Computed values

a Si dangling bond backed by two Si and one Ge near the SiO2/Si0.75Ge0.25(110) interface, with the Si0.75Ge0.25 strained to Si (0.9 angstroms inside the Si0.75Ge0.25 from interface 2) was studied in TASK (remark: one site in one model; one charge is only metastable; the same calculation in HSE06 failed its lab check on Si and SiC), where its thermodynamic charge transition level ε(+1/0) referenced to the Si0.75Ge0.25 valence band maximum equals -0.25 eV.